Simulation summary

## rhombohedral indium sesquioxide, under uniaxial strain of -3% in the [0001] direction
GGA-PBE results
m_e*: 0.16 mₑ
expt.: unstrained In2O3 (Ia-3): electron mass = 0.3 m_e (density-of-states)

## HfSi4C5 [I-4m2]
TASK results
m_e*: 0.29 mₑ

## tetragonal F4LiMgRb [P4/mmm, no. 123], pressure: 2 GPa
r²SCAN results
m_e*: 0.58 mₑ

## zinc aluminate spinel, (001) biaxial strain, ε_∥ = +2.4%, ε_⊥ = 0
LDA results
m_e*: 0.33 mₑ

## monoclinic Bi4LaMg4Na [P2/m, no. 10]
GGA-PBEsol results
m_e*: 0.17 mₑ

## trigonal Al2GaN3 [P3m1, no. 156]
GGA-PBEsol results
remark: doubtful
m_e*: 0.25 mₑ

## monoclinic Ga3O6Sc [Cm, no. 8], +2% equibiaxial strain in (001)
mBJ results
m_e*: 0.41 mₑ

## alpha-soda ash, (0001) biaxial strain, ε_∥ = +4.5%, ε_⊥ = 0
WC results
m_e*: 0.61 mₑ